Computed values

| crystal | space group | case | measured | theory | result |
|---|---|---|---|---|---|
| usovite (Al2MgCaBa2F14) | - | - | - | G₀W₀@r²SCAN | calculated direct–fundamental quasiparticle gap difference (G₀W₀, electron–hole interaction neglected) 0.00 eV |
| Fe2Co | I4/mmm | - | - | r2SCAN | average volume per atom 12 Å3/atom |
| VMg3O4 | P2/c | - | - | spin-polarised G₀W₀@HSE06 | separation between the conduction band edge and the lowest unoccupied d level in G₀W₀ starting from HSE06 1.72 eV |
| ZrTi2Ga4 | I4/mmm | - | - | r2SCAN | average volume per atom 17 Å3/atom |
| BeSiAsP | I212121 | - | - | r2SCAN | bulk modulus B0 91 GPa |
| NiFe5B2 | I4/mcm | u: 6.6, double counting: fixed, bands: r2scan, kelvin: 600 | - | r²SCAN+DMFT at 600 K with U = 6.6 eV and a fixed double counting | magnetic-ion character at the poorer band edge in DMFT, set to 0 if gapless or if a wide band determines the gap 0.00 % |
| Pd6FeMn | P4/mmm | (112) facet | - | r2SCAN | work function φ 4.8 eV |
| AlSiCN | Pmn21 | (130) facet | - | r2SCAN | E_surf 2.5 J/m2 |
| ZnEuGe | P63/mmc | (10-12) facet | - | r2SCAN | work function φ 3.6 eV |
| TiMgN2 | R-3m | - | - | r2SCAN | formation enthalpy -1.6 eV atom⁻¹ |
| ZnCo2O5 | C2/m | treated as non-magnetic | - | r2SCAN | calculated density 5.45 g/cc; cohesion energy 4.29 eV atom⁻¹ |
| Sr3Li4P4 | Immm | - | - | r²SCAN+rVV10 | calculated density 3.17 g/cc; E_compound − E_competing phases -15 meV per atom; cohesion energy 3.51 eV atom⁻¹ |
| Ti3Zr | P63/mmc | - | Ti0.75Zr0.25 (alloy, α (hcp), P63/mmc): band gap = 0 eV (a metal, no gap) | PBEsol+DMFT at 600 K with a fixed double counting, paramagnetic | DMFT gap in the paramagnetic phase 0.0 eV; effective mass enhancement from dynamical mean-field theory 1.18; DMFT Sommerfeld coefficient per mole of formula units 13.8 mJ/(mol K²); largest DMFT instantaneous local moment m_inst along the spin quantisation axis 1.67 μ_B; maximum persistent local moment μ_loc (one Cartesian component, paramagnetic DMFT) 0.16 μ_B |
| GeAs4Te7 | P-3m1 | - | - | rev-vdW-DF2 | magnetic moment per atom 0.0 Bohr magnetons per atom |
| Sr3Rb2I8 | R-3m | - | - | r2SCAN | magnetic moment per atom 0.0 Bohr magnetons per atom |
| ordered CdGe0.5Si0.5P2 | I-4 | - | - | r2SCAN | formation enthalpy -0.2 eV atom⁻¹ |
| GaTi3C2 | P63/mmc | - | - | r2SCAN | magnetic moment per atom 0.0 Bohr magnetons per atom |
| ZrMgN2 | I41/amd | - | - | r²SCANh | calculated band gap 1.6 eV |
| Zr2Hf2O | P-3m1 | - | - | r2SCAN | average volume per atom 19 Å3/atom |
| ordered PbTe0.5Se0.5 | R-3m | (10-14) facet | - | r²SCAN+rVV10 | E_surf 0.4 J/m2 |
| Cr2BaAs2 | I4/mmm | - | - | PBEsol | shear modulus μ 34 GPa; Young's modulus (Y) 87 GPa |
| AlNaPH | P63mc | - | - | HSE06 | calculated direct gap Eg^dir 3.79 eV |
| Mn5Li8O10 | P1 | - | - | r²SCAN+U | maximum local magnetic moment 4.22 μ_B; magnetisation μ0M 0.00 T; lowest energy among non-FM spin configurations, referenced to FM -18 meV per magnetic atom |
| Pd2Ti | I4/mmm | - | - | r2SCAN | formation enthalpy -0.6 eV atom⁻¹ |